Computed values

Crystal; Symmetry; Case; Functional; Remark; Result
CO adlayer on the Mo/N-terminated β-Mo2N(001) surface; -; 1.08 nm² cell; RPBE//rev-vdW-DF2; "not checked against measurements; the surface itself rearranges; a forced packing, past saturation"; mean adsorption energy per adsorbate (negative if bound) (16.7 per nm²) -0.07 eV
amorphous Si3N4 with 4.3 NH2 and 4.3 NH per nm², carrying the product of Mo(C6H6)2 → Mo(C6H6)* + C6H6; -; reaction Mo(C6H6)* + H2 → MoH(C6H6·H)*, 1.16 nm² cell; rev-vdW-DF2//r2SCAN+rVV10; "not checked against measurements; a lower path may exist; includes a rearrangement of the surface; its edge-sharing tetrahedra may be unusually reactive; one patch of a glass that a learned potential made; the adsorbed molecule has a nearly broken bond; the precursor's own reaction is doubtful; the slab has a lower form"; activation barrier (from the adsorbed state) 0.87 eV
orthorhombic titanium silicide (TiSi); Pnma, No. 62; (111)-oriented surface, outer planes as cut: Si/Ti/Si/Si at depths of 0.0/0.1/0.8/1.1 Å, axes: 6.5 × 3.6 × 5.0 Å; optB88-vdW//rev-vdW-DF2; not checked against measurements; work function 4.46 eV
zincblende AlAs; -; lanthanum on the aluminum site; DD-RSH-CAM; -; "distance from the La atom to its nearest neighbour, As (charge +1) 2.82 Å; displacement of the La atom from the lattice site (charge +1) 0.88 Å; distance from the La atom to its nearest neighbour, As (charge 0) 2.78 Å; displacement of the La atom from the lattice site (charge 0) 0.94 Å"